formula	symmetry	case	method	volume [Å³/atom]
triclinic NaPdTiCl7	P-1	no spin	r2SCAN+U	30.1